DFT results

| Compound | Symmetry | Theory | Magnetic moment [μB per atom] |
|---|---|---|---|
| VZrCN | P3m1 | r2SCAN meta-GGA | 0.29 |